[r2SCAN meta-GGA] inverse perovskite BaLiH3 (110): surface energy = 0.65 J/m2
[r2SCAN+rVV10] GaLiGeSe4 (100) (space group I-4): surface energy = 0.63 J/m2
[r2SCAN meta-GGA] Al2SrAs2 (10-11) (space group P63/mmc): surface energy = 0.84 J/m2
[r2SCAN meta-GGA] SnGa2ZnP4 (114) (space group I-4): surface energy = 1.00 J/m2
[r2SCAN meta-GGA] Li2Si (210) (space group Pnma) (remark: perhaps lowered by a distortion): surface energy = 0.45 J/m2
[r2SCAN+rVV10] NaCs2SbF6 (111) (space group Fm-3m): surface energy = 0.38 J/m2
[r2SCAN meta-GGA] pyrochlore Nb2Cd2O7 (111) (remark: may be polar): surface energy = 1.75 J/m2
[r2SCAN+rVV10] K6LiCu3Si2As6 (space group R32), (10-10) surface: surface energy = 0.63 J/m2
[r2SCAN meta-GGA] GaNb12Ge3 (211) (space group Fm-3): surface energy = 1.99 J/m2
[r2SCAN+rVV10] PbTi6Te (211) (space group Pm-3): surface energy = 1.61 J/m2
[r2SCAN+rVV10] OF2 (101) (space group Aea2): surface energy = 0.10 J/m2
[r2SCAN meta-GGA] Rh2Te (001) (space group I4/mmm): surface energy = 0.69 J/m2